Computed values

Compound; Space group; System; Theory; Remark; Formation enthalpy [eV]
GaSb3Se4Te2; -; neutral Sb(Te) defect (site 2 of 2) in a sheet, supercell size: 20 atoms, reference: pure elements; r2SCAN meta-GGA; -; 1.16
Ge13Si3; Cm; neutral Li interstitial, 32-atom cell, Ge-rich; PET-OMAD-S (machine-learned potential); -; -0.10
wurtzite magnesium telluride; P63mc; neutral Te(i) defect, in the magnesium-rich limit, using a cell of 36 atoms; PBEsol+D3; doubtful: it includes the strain energy of another functional's geometry; 2.63
Be2Cd3Te6Zn; P1; neutral Zn(Be) defect (site 2 of 2), supercell size: 36 atoms, reference: pure elements; GGA-PBEsol; -; -0.21
Al7As3P4; R3m; neutral V(As) defect (site 3 of 3), supercell size: 42 atoms, reference: pure elements; PET-OMat-S (machine-learned potential); -; 3.50
TiSiC2; P3m1; neutral Ti-on-Si antisite (site 1 of 2), 32-atom cell, from the pure elements; GGA-PBE; -; 0.38
NbVC; P3m1; neutral B interstitial, 27-atom cell, from the pure elements; r2SCAN meta-GGA; -; -0.71
Ti2SiGe; Pmmm; neutral Ti vacancy (site 2 of 2), 32-atom cell, from the pure elements; GGA-PBEsol; -; 1.92
CHfNNb; P-6m2; neutral N(i) defect, supercell size: 32 atoms, reference: pure elements; r2SCAN meta-GGA; doubtful: it includes the strain energy of another functional's geometry; 3.25
GeSSe; -; neutral Se(Ge) defect in a sheet, 36-atom simulation cell, biaxially strained in-plane by -1%, relative to the pure elements; GGA-PBEsol; -; 1.02
calcium cyanamide (CaCN2); C2/m; neutral V(C) defect, (0001) biaxial strain ε = -0.5%, 32-atom cell, relative to the pure elements; rSCAN; doubtful: it includes the strain energy of another functional's geometry; 3.64
As2TiW; Imm2; neutral V(As) defect (next to 2 Ti and 4 W), biaxially strained by +1% in the (010) plane (tetragonal {100}), cell of 36 atoms, relative to the elemental phases; GGA-PBEsol; -; 4.13
vacancy-ordered double perovskite cesium hexachlorostannate; Fm-3m; neutral V(Cl) defect, supercell size: 36 atoms, reference: pure elements; GGA-PBEsol; doubtful: it includes the strain energy of another functional's geometry; 2.23
aluminum nitride (AlN); -; neutral V(Al) defect in a sheet, in the aluminum-rich limit, using a cell of 32 atoms; SevenNet-0 (machine-learned potential); -; 8.73
ZnGeAs2; R3m; neutral Li interstitial, 28-atom cell, from the pure elements; GGA-PBEsol; -; -0.85
As7GaIn6; P1; neutral Ga(i) defect, supercell size: 28 atoms, reference: pure elements; GGA-PBEsol; -; 1.79
GeSiW; I4mm; neutral V(Si) defect, supercell size: 27 atoms, reference: pure elements; GGA-PBEsol; -; 2.06
TaMoS4; P-6m2; neutral Ta vacancy, 24-atom cell, from the pure elements; PBE+D3(BJ); -; 5.54
Y10Ge3Si3; P-62m; neutral Y interstitial, 32-atom cell, from the pure elements; GGA-PBEsol; doubtful: it includes the strain energy of another functional's geometry; 2.61
Suzuki-type Cl8Li6Mg; -; neutral V(Cl) defect (5-fold site), supercell size: 30 atoms, reference: pure elements; MACE-MPA-0+D3(BJ) (machine-learned potential); -; 3.59
HfO8Si2Zr; I-4m2; neutral O(i) defect, supercell size: 36 atoms, reference: pure elements; MACE-MPA-0 (machine-learned potential); -; 2.52
C3Ge2Si4Sn; P3m1; neutral V(Ge) defect (4-fold site), supercell size: 30 atoms, reference: pure elements; revTPSS; doubtful: it includes the strain energy of another functional's geometry; -0.02
CGe3Si4; P-43m; neutral V(C) defect, supercell size: 64 atoms, reference: pure elements; optB88-vdW; doubtful: it includes the strain energy of another functional's geometry; 1.42
Ge3Si3N8; Pm; neutral N vacancy (site 4 of 8), 28-atom cell, from the pure elements; RPBE; doubtful: it includes the strain energy of another functional's geometry; 1.78